First-principles data

Crystal; Space group; System; Functional; Quadrupole coupling eQVzz/h of ⁶⁷Zn [MHz]; Net spin on the atom (in its Voronoi cell) [electrons]
indium gallium zinc oxide (InGaZnO4); P2/m; Mn-for-Ga substitution (Mn_Ga), Ga and Zn ordered in rows, charge +1, spin 3/2, about Cs symmetry, nucleus: Zn with 4 O at 1.96 to 2.04 Å, 3.36 Å from the atom with the most spin, mean of 2 alike; DD-PBE0 on HSE06 geometries; 12.4; 0.001